Compound; Space group; Functional; Valence-band separation E_v1 − E_v2 within the VBM spin channel [eV]
HfFeH3; Cmcm; r2SCAN meta-GGA; 0.08
K4MnCl6; Im-3m; r2SCAN+U+rVV10; 0.07